Simulation summary

We ran HSE06 hybrid DFT on the lutetium-copper pair (Lu_Hf–Cuᵢ) in baddeleyite-type HfO₂ (charge -1, spin 1/2, about C1 symmetry, nucleus: Cu with 4 O at 1.96 to 2.34 Å, 3 Hf at 2.59 to 2.74 Å and 1 Lu at 2.64 Å, part of the defect and with the most spin) (remark: transition-metal guests' couplings missed their lab check; this charge is never the stable one) and found that its principal value of A(⁶³Cu) closest to zero is 1866 MHz, its principal copper-63 hyperfine component of intermediate magnitude is 1918 MHz, its largest-magnitude principal value of the ⁶³Cu hyperfine tensor is 2022 MHz and its core-polarization contribution to the isotropic hyperfine coupling constant of ⁶³Cu is 6.83 MHz.
When the metathesis reaction InCl₃ + SiH₂I₂ → InCl₂I + SiH₂ClI in the gas phase is calculated with transition-state theory with Eckart tunneling on r2SCAN-D4//ωB97X-D3(BJ) (remark: not checked against measurements), the common logarithm of the high-pressure limiting rate coefficient in cm³ molecule⁻¹ s⁻¹ at 100 °C is -17.8, the common logarithm of the high-pressure limiting rate coefficient in cm³ molecule⁻¹ s⁻¹ at 200 °C is -17.2, the common logarithm of the high-pressure limiting rate coefficient in cm³ molecule⁻¹ s⁻¹ at 300 °C is -16.8 and the common logarithm of the high-pressure limiting rate coefficient in cm³ molecule⁻¹ s⁻¹ at 400 °C is -16.5.
We ran DFT (PBEsol) on the band of the O-H stretch of hydrogen-bonded OH bonded to Si (the higher in wavenumber of 2 such; one mode per cell) at the reacting site after the step (O)2Hf(NEtMe)2* + H2O → (O)2Hf(NEtMe)(OH)* + HNEtMe (earlier: Hf(NEtMe)4 binds at O-H and loses NEtMe as HNEtMe, then the grafted group loses NEtMe as HNEtMe to another O-H) on amorphous SiO₂ with 4.1 OH/nm² (cell area 1.5 nm²) (remark: not checked against measurements; one small patch, and a learned potential made the glass; the product may have lower forms; rough, from few k-points) and found that its total in-plane IR intensity per cell (both components added) is 1900 km/mol.
When the metathesis reaction AlH₂(C₂H₅) + BH₃ → AlH₃ + BH₂CH₂CH₃ in the gas phase is calculated with PBE0-D3(BJ)//ωB97X-D3(BJ) (remark: not checked against measurements), the H(products) − H(reactants) at 298 K is -23.4 kJ/mol.
We ran DD-r2SCAN on the copper-vacancy pair (CuZn–VZn) in zincite (ZnO) (net spin moment: 2 μB for charge -1, 1 μB for charge -2, metastable defect configuration for charge -1) (remark: such values missed their lab check) and found that its PL band width W(0 K) for electron capture by the -1 state is 0.42 eV.
When titanium replacing aluminum (TiAl) in RhAl [Pm3̄m] is calculated with RPBE on r2SCAN geometries (remark: not checked against measurements), the dissolution energy of Ti with elemental bulk Ti and Al as reference states is 0.47 eV.
We ran r2SCAN+rVV10 on r2SCAN geometries on an Ti atom dissolved interstitially in amorphous AlN (energetically preferred site of each cell, arithmetic mean over cells) (remark: not checked against measurements; a learned potential made the glass) and found that its (4+/2+) level relative to the valence band maximum is 0.73 eV.
We ran rev-vdW-DF2 on SiCl4 adsorbed on Si-terminated NiSi2(111) precovered with 13.0 Si per nm² (1.15 nm² cell) and found that its largest Cl-Si bond length inside the adsorbate is 2.04 Å.
When N on O's site next to N on O's site in monoclinic ZrO2 [P21/c] (charge +3, spin 1/2, on the O site with 3 Zr at a mean 2.09 Å and the O site with 3 Zr at a mean 2.09 Å, about C1 symmetry, nucleus: O with 4 Zr at 2.15 to 2.26 Å, 2.63 Å from the atom with the most spin) is calculated with HSE06 hybrid DFT, the oxygen-17 hyperfine interaction tensor eigenvalue closest to zero is -1.33 MHz, the ¹⁷O principal hyperfine coupling constant (middle by magnitude) is -1.48 MHz, the ¹⁷O principal hyperfine coupling constant (largest in magnitude) is -5.03 MHz and the core spin-polarisation contribution to A_iso(¹⁷O) is 0.66 MHz.
When mercury replacing gallium (HgGa) in zincblende GaP [F4̄3m] (charge -1, atom: Ga with 4 P at 2.32 to 2.37 Å, 3.9 Å from the defect) is calculated with PBEsol ΔSCF on r2SCAN geometries (remark: such values missed their lab check, which had only other elements; one k-point can split like atoms by about 0.3 eV), the Ga 2p XPS chemical shift relative to the defect-free host is -0.33 eV.
We ran r2SCAN with HSE06 band edges on antimony replacing zinc (SbZn) in ordered Mg₀.₁₂₅Zn₀.₈₇₅Se [F4̄3m] (ordered alloy, Wyckoff position 4b, coordinated by 4 Se at an average distance of 2.47 Å) (remark: the host's gap may be too narrow) and found that its (2+/+) level relative to the valence band maximum is 0.36 eV, its (2+/+) level's depth below the conduction band minimum is 2.13 eV, its (+/0) level relative to the valence band maximum is 1.94 eV and its (+/0) level's depth below the conduction band minimum is 0.55 eV.
When the reaction cyclo[C(CH3)CHCCHCH]* → cyclo[C(CH2)CHCCHCH]* + H* on Al-terminated D023-ZrAl3(110) is calculated with rev-vdW-DF2 (remark: this method missed its lab check), the activation energy from the adsorbed reactant is 1.15 eV.
When Ir on Ti's site in rutile TiO2 [P42/mnm] (net spin 1 μB at charge 0 and 0 μB at charge -1) is calculated with HISS (remark: depends on the cell's size; such barriers missed their lab check, and real ones can be far lower), the classical electron capture barrier at charge 0 from the configuration coordinate diagram is 0.36 eV and the Marcus-theory energy barrier to electron capture, initial charge 0 is 0.33 eV.
When the reaction CH2NH* → CH2N* + H* on Al/Cu-terminated η2-CuAl(001) (axes b < c < a) is calculated with harmonic transition-state theory on r2SCAN+rVV10//rev-vdW-DF2 (remark: the same calculation in rev-vdW-DF2 missed its lab check on barriers), the log10 of the rate constant of the forward reaction in s⁻¹ at 200 °C is -4.7, the log10 of the rate constant of the forward reaction in s⁻¹ at 300 °C is -1.2, the log10 of the rate constant of the forward reaction in s⁻¹ at 400 °C is 1.2, the 300 °C reverse rate constant per site at unit coverages, log10(k/s⁻¹) is 2.2 and the reactive sticking coefficient at 300 °C (log10) is -0.5.
When the reaction BCl3 → BCl2* + Cl* (dissociative adsorption) on clean TiN(100) (1.16 nm² surface cell) is calculated with r2SCAN+rVV10 (remark: not checked against measurements), the adsorption energy before reaction (negative if bound) is -2.43 eV, the overall reaction energy, from the separated reactants to the product is -2.38 eV and the reaction energy relative to the separated reactants, product at the best site found is -2.64 eV.
When a single Sb adatom at a type-A step edge (square microfacet) of Cu(111) is calculated with transition-state theory on PBEsol with r2SCAN+rVV10's prefactor (remark: the same calculation in r2SCAN+rVV10 missed its lab check on barriers), the hopping rate per path along the step edge, at its foot, at 25 °C is 4.1e+06 s⁻¹, the hopping rate per path along the step edge, at its foot, at 100 °C is 5.9e+07 s⁻¹, the hopping rate per path along the step edge, at its foot, at 250 °C is 1.2e+09 s⁻¹ and the hopping rate per path along the step edge, at its foot, at 400 °C is 6.7e+09 s⁻¹.